{"formula": "CoErSi₂", "sg": "#63", "xc": "vdW-DF2", "near-Fermi-level density of states (DOS, window half-width ≈ 0.2 eV) [states/eV per atom]": 1.459, "DOS spin polarization near EF [%]": -64.02, "maximum local spin moment [Bohr magnetons]": 2.586}
{"formula": "MoWSe₂Te₂", "sg": "#164", "case": "Nb substituting for W, on 1 of 6 sublattice sites", "xc": "HSE06", "remark": "doubtful", "net spin magnetisation per cell [Bohr magnetons]": 0.500, "maximum local spin moment [Bohr magnetons]": 0.130}
{"formula": "RuTiPb₂O₆", "sg": "#6", "xc": "r2SCAN", "remark": "doubtful: it includes the strain energy of another functional's geometry", "E_form [eV atom⁻¹]": -1.75}
{"formula": "InCdSbS", "sg": "#160", "case": "(112̄0) slab, d_slab = 4.4 Å", "xc": "r2SCAN", "γ_surf [J/m^2]": 0.30}
{"formula": "Sn4SSe2Te", "sg": "P4/mmm", "xc": "r2SCAN", "volume [Å³/atom]": 28.0}
{"formula": "Mo₂HfN₃", "sg": "#182", "case": "(101̄0) slab, d_slab = 8.7 Å", "xc": "HISS", "near-Fermi-level density of states (DOS, window half-width ≈ 0.2 eV) [states/eV per atom]": 0.328}
{"formula": "InV₄C₂Sb", "sg": "#187", "case": "Zn substituting for In, on 1 of 4 sublattice sites", "xc": "r2SCAN", "a [Å]": 3.094, "c-axis length [Å]": 12.79, "doped-site bond distance d_avg, averaged over the 12 nearest neighbours [Å]": 2.985, "ΔV_atom/V_atom [%]": -1.621}
{"formula": "Sr2NiCu", "sg": "P63/mmc", "xc": "PBEsol", "E_form [eV atom⁻¹]": -0.05}